DFT results

LuPt2Al (Fm-3m) / r2SCAN+SOC / mean atomic volume 17 Å3/atom
monoclinic Ba4SbBr5 (C2/m) / PBEsol / mean atomic volume 39 Å3/atom
tetragonal TiNi4Al5 (P4/mmm) / HSE12 / theoretical band gap 0.0 eV
BiOI, nanosheet, both in-plane lattice constants changed by +2.25% / PBEsol / effective mass of electrons 0.17 mₑ
tetragonal Sc2CdGa2 (P4/mbm) / HISS / theoretical band gap 0.0 eV
rhombohedral BaNiTe2O8 (R-3), parallel (FM) spin order / LDA+U / mean atomic volume 13 Å3/atom
cubic Mo3Ag (Pm-3n) / PBEsol+DMFT / highest long-lived on-site d-electron moment in the paramagnetic (PM) phase 0.111 Bohr magnetons / maximum instantaneous local moment of a d shell 1.788 Bohr magnetons / m*/m_band 1.127
monoclinic PtSeBr (C2/m) / PBEsol (remark: doubtful: it includes the strain energy of another functional's geometry) / formation energy from the elements -0.3 eV/atom
monoclinic TaNb2Mo8 (C2/m) / HSE06 / electronic DOS in a window of about ±0.4 eV centered on the Fermi energy 0.403 states/eV per atom
tetragonal Sr2Ca2Bi2Se (I4/mmm) / ωB97X / lowest photon energy hν with α ≥ 10 μm⁻¹ 4.648 eV / R at 589 nm 17.21 % / refractive index at 589 nm 2.418 / extinction coefficient k at 589 nm 0.000 / refractive index at 193 nm 2.992 / extinction coefficient k at 193 nm 2.050
Rh3Ag2In (P4/mmm) / PBEsol / formation energy from the elements 0.1 eV/atom
monoclinic Fe3Mn3Pt2Ni2 (Pm) / PBEsol / formation energy from the elements 0.0 eV/atom